The point defect P_S (site 2 of 4) in a sheet of Hf4ZrS8Te2 (1 out of 24) was studied in WC, where its work function Φ equals 5.6 eV.
Within rVV10, the (0001) face of rhombohedral Co3Zn2Ge2 (cobalt zinc germanide) (R-3m) (19.3 Å thick) is found to have a work function Φ of 4.4 eV.
The (110) face of orthorhombic VNiGe (vanadium nickel germanide) (Pnma) (9.3 Å thick) was studied in hybrid DFT (HSE06), where its work function Φ equals 4.2 eV.
Within DFT (r2SCAN), the (010) face of orthorhombic WAlO4 (tungsten aluminum oxide) (Cmmm) (13.3 Å thick) is found to have a work function Φ of 5.2 eV.
Within HSEsol, the (101) face of tetragonal Sc5Ru4Pt intermetallic (P4/mmm) (6.2 Å thick) (remark: doubtful) is found to have a work function Φ of 3.4 eV.
a (10-11)-oriented hcp aluminum surface (P63/mmc) (6.5 Å thick) was studied in r²SCAN+D3(BJ)-ATM, where its work function Φ equals 4.2 eV. As measured, Al (phase not stated) has a work function of 4.25 eV (average of many determinations).
The (110) face of tetragonal RhAu2Zn3 intermetallic (P4/mmm) (4.3 Å thick) was studied in DFT-PBEsol, where its work function Φ equals 4.8 eV.
The (010) surface of Cu7Zn2Ga2 (Imm2) (5.4 Å film) was studied in DFT (r2SCAN), where its work function Φ equals 4.4 eV.
A (100) surface slab of Ca2Ir2In intermetallic (slab thickness of about 10 Å, indexed in the ordered cell, Ca atoms nearest the surface replaced with Sr) was studied in DFT (LDA), where its work function Φ equals 1.9 eV.
Within DFT (r2SCAN), the (100) face of tetragonal ScZr2Zn5 intermetallic (I4/mmm) (6.6 Å thick) is found to have a work function Φ of 4.0 eV.
Within DFT (r2SCAN), the (110) face of cubic CaAuAgIn intermetallic (F-43m) (4.9 Å thick) is found to have a work function Φ of 3.1 eV.
The (100) face of tetragonal AuCu2Zn intermetallic (I4/mmm) (3.8 Å thick) was studied in DFT (r2SCAN), where its work function Φ equals 4.7 eV.
Within DFT (r2SCAN), the (100) face of tetragonal BaWFeP2 (barium tungsten iron phosphide) (I-4m2) (5.8 Å thick) (remark: doubtful) is found to have a work function Φ of 3.5 eV.
The (100) face of tetragonal Sc2MnGe2 (scandium manganese germanide) (P4/mbm) (13.0 Å thick) was studied in HISS (remark: not the ground state), where its work function Φ equals 3.2 eV.
A (100) surface slab of YRh2B2C (~8 Å thick, outermost Rh replaced by Cu) was studied in DFT (r2SCAN) (remark: doubtful), where its work function Φ equals 4.2 eV.
Within hybrid DFT (HSE06), the (100) face of tetragonal Pd2CuIn intermetallic (I4/mmm) (4.1 Å thick) (remark: doubtful) is found to have a work function Φ of 4.6 eV.
Within DFT-PBEsol, the (010) surface of Cs2NiPo2 (Immm) (12.6 Å film) is found to have a work function Φ of 3.3 eV.
Within HISS, the (110) surface of Ca2Mg3Y (P4/mmm) (10.8 Å film) is found to have a work function Φ of 3.3 eV.
a (100)-oriented orthorhombic MgPb2SSe2 surface (Imm2) (6.1 Å thick) was studied in vdW-DF3-opt2, where its work function Φ equals 4.4 eV.
Within HISS, the (110) surface of ScV4Ru5 (P4/mmm) (4.2 Å film) is found to have a work function Φ of 4.4 eV.
The (101) face of tetragonal Ag3Cu7 intermetallic (P4/mmm) (5.6 Å thick) was studied in hybrid DFT (HSE06) (remark: doubtful), where its work function Φ equals 4.2 eV.
The (100) face of tetragonal LaVNiP2 (lanthanum vanadium nickel phosphide) (I-4m2) (5.7 Å thick) was studied in DFT-PBEsol, where its work function Φ equals 3.8 eV.
a (100)-oriented orthorhombic La3B2N4 surface (Immm) (7.2 Å thick) was studied in HSEsol+SOC, where its work function Φ equals 2.9 eV.
The (010) face of monoclinic Pd3Au4Cu intermetallic (C2/m) (10.0 Å thick) was studied in r²SCAN+SOC, where its work function Φ equals 5.2 eV.
Within vdW-DF3-opt2, a (001)-oriented arsenopyrite-type rhodium diantimonide surface (6.0 Å thick) is found to have a work function Φ of 4.4 eV.
Within hybrid DFT (HSE06), a (001) surface slab of Cu2Al intermetallic (~8 Å thick ({0001} of the parent hexagonal lattice)) is found to have a work function Φ of 4.7 eV.
Within DFT (r2SCAN), the (010) face of orthorhombic NbRuP (niobium ruthenium phosphide) (Pnma) (5.6 Å thick) is found to have a work function Φ of 4.4 eV.
Within hybrid DFT (HSE06), the (100) face of monoclinic YAu3Ga2 intermetallic (C2/m) (15.2 Å thick) is found to have a work function Φ of 4.5 eV.
A (001) film of Ca4Sn2N (about 7 Å thick (on the ordered crystal's own axes)) was studied in DFT (r2SCAN), where its work function Φ equals 3.3 eV.
The (11-20) face of rhombohedral RuRh2Pd intermetallic (R-3m) (8.0 Å thick) was studied in DFT (r2SCAN), where its work function Φ equals 4.5 eV.
The (110) face of tetragonal ScZrRuIn intermetallic (P4mm) (11.4 Å thick) was studied in hybrid DFT (HSE06), where its work function Φ equals 4.1 eV.
The (001) face of tetragonal HfCo4Ge6 (hafnium cobalt germanide) (I-42m) (12.8 Å thick) was studied in hybrid DFT (HSE06), where its work function Φ equals 5.1 eV.